Q: What does r2SCAN+rVV10 give for TaTiCo4Al10 [C2/m] (remark: doubtful: the cell and its end members may not have kept one structure)?
A: The energy of mixing from TiCo2Al5 and TaCo2Al5 in the P2/m structure is -0.200 meV/atom.